First-principles data

hexagonal lithium selenide (P63/mmc, hexagonal)
functional: r²SCAN+D4
E_form: -1.27 eV/atom
expt.: Li2Se (Fm-3m): formation enthalpy -401.8 kJ/mol

monoclinic Br4Cl2MnTc (C2, monoclinic)
functional: r²SCAN+U
E_form: -0.99 eV/atom

RbKTe2 (P-62m)
functional: r²SCAN+rVV10
E_form: -1.00 eV/atom

LaOs4B4 (P42/n)
functional: DFT (PBE)
E_form: -0.38 eV/atom

orthorhombic AlCoTh (Pnma, orthorhombic), no spin
functional: r2SCAN meta-GGA
E_form: -0.35 eV/atom

orthorhombic CrN2W (Amm2, orthorhombic)
functional: r2SCAN meta-GGA
E_form: -0.63 eV/atom

monoclinic Lu2O11Te4 (C2/c, monoclinic)
functional: r2SCAN meta-GGA
E_form: -1.97 eV/atom

matlockite-type CaFI (P4/nmm, tetragonal)
functional: vdW-DF-cx
E_form: -2.87 eV/atom